First-principles data

## Ni2InAl [P4/mmm]
r²SCAN results
g(E_F): 0.43 per eV per atom

## Ba3W2O9 [R-3m]
GW (G₀W₀@r2SCAN) results
computed VBM–CBM gap: 4.52 eV

## La5Mg4Ag4 [I4/m]
r²SCAN results
shortest Mg–Ag bond length: 2.77 angstrom
shortest La–Ag bond length: 3.10 angstrom

## RbO3 [P2_1]
r²SCAN results
dE_g/dP: -40.5 meV/GPa
computed band-gap deformation potential dE_g/d ln V: 0.71 eV
computed derivative of the smallest direct gap with respect to ln V: 0.32 eV
slope of ln(magnetic moment) vs. ln(volume): 0.07
inverse volume compressibility: 17.5 GPa

## VMoB3 [Cmcm]
r²SCAN results
resistivity–mean free path product along the worst axis: 13.9 ×10⁻¹⁶ Ω m²

## PdAu8In2 [C2/m]
r²SCAN results
mean net atomic charge of Pd from Bader analysis: 0.06 e
mean net atomic charge of Au from Bader analysis: -0.22 e
mean net atomic charge of In from Bader analysis: 0.86 e

## Rb3Tl3PbCl8 [R-3m]
r2SCAN+rVV10 results
mean net atomic charge of Rb from Bader analysis: 0.86 e
mean net atomic charge of Tl from Bader analysis: 0.74 e
mean net atomic charge of Pb from Bader analysis: 1.31 e
mean net atomic charge of Cl from Bader analysis: -0.76 e

## EuIrGa2 [Cmcm]
r²SCAN results
magnetic moment per atom: 1.74 μB/atom

## GaSiAsS [P3m1]
r2SCAN+rVV10 results
E_form: -0.42 eV atom⁻¹

## (NH4)3Al2(PO4)3 [C2/c]
r²SCAN results
dE_g/dP: 81.6 meV/GPa
computed band-gap deformation potential dE_g/d ln V: -5.73 eV
computed derivative of the smallest direct gap with respect to ln V: -5.73 eV
inverse volume compressibility: 70.2 GPa

## Al2IrO6 [P42/mnm]
r²SCAN results
largest sphere-integrated spin magnetisation: 0.34 μB
energy by which the best altermagnetic configuration is favored over the best non-altermagnetic one: -32 meV per magnetic atom

## UPdIn [P-62m]
r²SCAN results
E_form: -0.48 eV atom⁻¹

## Y3Ni2Rh2Si4 [Immm]
r²SCAN results
C11: 191 GPa
C12: 100 GPa
C13: 89.8 GPa
C22: 242 GPa
C23: 99.8 GPa
C33: 244 GPa

## ZnCoRhO4 [Imma]
r2SCAN+SOC results
valence-band spin splitting: 0.00 meV
valence-band spin-splitting constant: 0.00 eV Å
conduction-electron spin splitting: 0.00 meV
spin-splitting coefficient α_CB: 0.00 eV Å

## MnSb2F12 [P-1]
r2SCAN+U+rVV10 results
C24: -4.3 GPa
C25: -2.6 GPa
C26: 0.1 GPa
C34: 0.5 GPa
C35: 0.4 GPa
C36: -0.9 GPa

## AgBi(SeO4)2 [I-4]
HSE06 results
computed VBM–CBM gap: 3.61 eV